DFT results

elemental ruthenium (P6_3/mmc, #194), adsorbed atomic I on the (0001) surface, (01-19) vicinal, no reconstruction, terraces averaging 10.5 Å in width separated by alternating A- and B-type steps, for the close-packed A-step with a square microfacet, coverage of one I per 8.1 Å of step by r2SCAN+rVV10 on rescaled PBEsol geometries (remark: this method missed its lab check) → E_terrace − E_step (total energies at the most stable site of each kind, positive if the step is preferred) 0.12 eV, step energy change Δβ per unit length (I moved from terrace to step) -15 meV/Å, log10 of the step-to-terrace site occupancy ratio (most stable site of each, dilute Boltzmann estimate at 25 °C) 2.1, log10 of the step-to-terrace site occupancy ratio (most stable site of each, dilute Boltzmann estimate at 200 °C) 1.3, log10 of the step-to-terrace site occupancy ratio (most stable site of each, dilute Boltzmann estimate at 400 °C) 0.9
Rh (Fm-3m), solute Mo on the (111) surface, unreconstructed, with the B step (close-packed, with a triangular microfacet), on the vicinal (332) surface with terraces 12.3 Å wide, one Mo per 8.0 Å of step by RPBE on rescaled PBEsol geometries (remark: the same calculation in r2SCAN+rVV10 missed its lab check; a single point with large forces left, so relaxing it would change the energy) → E_terrace − E_step (total energies at the most stable site of each kind, positive if the step is preferred) 0.48 eV, step energy change Δβ per unit length (Mo moved from terrace to step) -59 meV/Å, log10 of the step-to-terrace site occupancy ratio (most stable site of each, dilute Boltzmann estimate at 25 °C) 8.1, log10 of the step-to-terrace site occupancy ratio (most stable site of each, dilute Boltzmann estimate at 200 °C) 5.1, log10 of the step-to-terrace site occupancy ratio (most stable site of each, dilute Boltzmann estimate at 400 °C) 3.6
Cu (Fm-3m), adsorbed atomic Si on the (111) surface, unreconstructed, with the B step (close-packed, with a triangular microfacet), on the vicinal (332) surface with terraces 11.7 Å wide, one Si per 7.6 Å of step by RPBE on rescaled PBEsol geometries (remark: the same calculation in r2SCAN+rVV10 missed its lab check) → E_terrace − E_step (total energies at the most stable site of each kind, positive if the step is preferred) 0.75 eV, step energy change Δβ per unit length (Si moved from terrace to step) -96 meV/Å, log10 of the step-to-terrace site occupancy ratio (most stable site of each, dilute Boltzmann estimate at 25 °C) 12.6, log10 of the step-to-terrace site occupancy ratio (most stable site of each, dilute Boltzmann estimate at 200 °C) 8.0, log10 of the step-to-terrace site occupancy ratio (most stable site of each, dilute Boltzmann estimate at 400 °C) 5.6